DFT results

With HSE06, we obtain for In interstitial near the amorphous Al₂O₃/amorphous InGaZn₄O₇ interface (within amorphous InGaZn₄O₇, 0.7 Å off interface 2, attached to 5 O in charge state q = +3, to 5 O in charge state q = +1) (remark: one site in one model; the defect moves or rebonds away from this site; this method missed its lab check) a Fermi contact coupling of 67Zn at the atom carrying the most spin, charge state +2 of 628.2 MHz.